Cl1 Mg1 S2 Sb1 (C2/m, #12) was studied in PET-OMAD-S (machine-learned potential), where its bulk modulus B_0 equals 36 GPa.
Within hybrid DFT (HSE06), ordered Ba0.5Sr0.5AgP (P-3m1, #164) is found to have a formation energy per atom of -0.8 eV atom⁻¹.
Within MACE-MPA-0 (machine-learned potential), NaCdBi (F-43m) is found to have a longitudinal wave velocity of the polycrystalline aggregate of 2.528 km/s, a transverse elastic wave velocity in the polycrystal of 1.276 km/s and a Debye temperature from elastic constants of 135.7 K.
Within PET-OMAD-S (machine-learned potential), omega-Nb is found to have a lowest optical-branch frequency at the BZ center (negative for an imaginary mode) of -181.8 cm-1.